Computed values

compound & space group & system & functional & remark & result \\
\hline
gallium nitride (GaN) & - & iron atom occupying a gallium lattice site, +1 charge state with 4 unpaired e⁻ & PBEsol & its small supercell probably lowers the symmetry; from a small supercell, whose images affect the defect strongly; sensitive to a small gap between the defect's levels & stretching force constant between Fe and N (the 3 nearest N) 8.0 eV/Å²; stretching force constant between Fe and N (the 4th nearest N) 6.9 eV/Å² \\
wurtzite AlN & P63mc & Fe on Al's site, charge +1, 4 unpaired electrons & PBEsol & the force constants are rough; sensitive to a small gap between the defect's levels & stretching force constant between Fe and N (the nearest N) 10.2 eV/Å²; stretching force constant between Fe and N (the 2nd to 4th nearest N) 8.1 eV/Å² \\